Computed values

rev-vdW-DF2 predicts that I adatom on Rh(111) has a shortest interfacial I–Rh bond, adsorbate I to surface Rh of 2.66 Å.